Calculated properties

Ba3MnTa2O9 (P-3m1); r2SCAN+U; electron effective mass in the ab plane: 0.96 m₀; electron mass parallel to the c-axis: 1.7 m₀
Ba4OSe2S (Imma); r2SCAN+rVV10; electron m* (∥ b): 0.35 m₀; conduction-band effective mass along a: 0.35 m₀; electron mass parallel to the c-axis: 1.3 m₀
Tl2ZrI2Br4 (C2/m); r2SCAN+rVV10; electron effective mass m* along a direction tilted 2° from the reciprocal axis a*: 1.1 m₀; electron m* (∥ b): 2.3 m₀; effective mass mn* for electrons 2° away from the c axis: 2.5 m₀
Ca₂ZnBi₂ (P2₁/c); r2SCAN+rVV10; effective mass of electrons at an angle of 3° to the crystallographic a axis: 0.35 m₀; electron m* (∥ b): 0.64 m₀; electron effective mass at 3° from c*: 3.6 m₀